Compound & Space group & Method & Calculated least direct gap [eV] \\
\hline
LaBO3 & R3m & HSE06 & 6.44 \\
KBS2 & R-3c & HSE06 & 3.73 \\